{"compound": "free-standing (110)-cut membrane of rutile-structured TiO2 (P42/mnm) comprising 6 cationic layers", "system": "2×1 cell, bare, 1 Be_Ti + 1 V_O per 38 Å² cell, dopants in the second cation layer", "method": "r2SCAN+rVV10", "remark": "not checked against measurements", "solution energy (taking up wurtzite BeO and giving off rutile TiO2) [eV per Be]": 2.347, "change in E_vac(dopant side) − E_vac(far side) due to doping [eV]": 0.06}